First-principles data

SiH4* dissociating to SiH3* + H* on Co/Si-terminated CoSi(100) at 0.6 iPr-dad/nm², 1.56 nm² cell, iPr-dad: 1,4-diisopropyl-1,4-diazabutadiene by r²SCAN+rVV10//rev-vdW-DF2 (remark: the same calculation in rev-vdW-DF2 missed its lab check on clean surfaces' barriers; the saddle has no imaginary mode on a rigid slab; the energy of spin polarization is rev-vdW-DF2's; the saddle is mainly another motion than the bond's breaking; the slab's lower magnetic state isn't used) => TS energy vs. gas-phase reactant -1.28 eV